hexagonal cobalt [P6$_3$/mmc], cleavage fracture on (11-20) planes, cut across the 1.23 Å interlayer gap by DFT-PBEsol -> broken-bond density 71.0 per nm², longitudinal stiffness coefficient C$_{nnnn}$ along the plane normal n 417 GPa
cubic cadmium sulphide [F-43m], cleavage fracture on (111) planes, complementary Cd- and S-terminated surfaces, initial interplanar distance 2.54 Å at the cleavage plane by DFT-r2SCAN -> broken-bond density 6.7 per nm², longitudinal stiffness coefficient C$_{nnnn}$ along the plane normal n 95 GPa
NiGe [Pnma], cleavage on the (001) plane, MnP-type structure, axes b < a < c, cut between atomic planes 1.00 Å apart, with Ge outermost on both sides by DFT-r2SCAN -> broken-bond density 32.7 per nm², longitudinal stiffness coefficient C$_{nnnn}$ along the plane normal n 199 GPa
Ga2O3 [C2/m], cleavage on the (111) plane, β-gallia-type structure, axes b < c < a, β = 104°, cut between atomic planes 1.16 Å apart, with O outermost on both sides by DFT-r2SCAN -> broken-bond density 14.5 per nm², longitudinal stiffness coefficient C$_{nnnn}$ along the plane normal n 310 GPa
cubic quicklime [Fm-3m], cleavage fracture on (211) planes, calcium and oxygen in the top layer of each fracture surface, split between planes spaced 0.98 Å apart by DFT-r2SCAN -> broken-bond density 28.4 per nm², longitudinal stiffness coefficient C$_{nnnn}$ along the plane normal n 225 GPa
BaTiO3 [P4mm], cleavage on the (101) plane, tetragonal perovskite structure, cut between atomic planes 0.05 Å apart, with O outermost on both sides by DFT-r2SCAN (remark: in r2SCAN the structure is unstable, or nearly so, even before it's strained) -> broken-bond density 26.4 per nm²
hexagonal hafnium diboride [P6/mmm], cleavage fracture on (10-10) planes, structure type: AlB$_2$, bulk layer spacing at the cut: 0.91 Å, terminations of the two faces: Hf/B by DFT-r2SCAN -> broken-bond density 64.1 per nm², longitudinal stiffness coefficient C$_{nnnn}$ along the plane normal n 622 GPa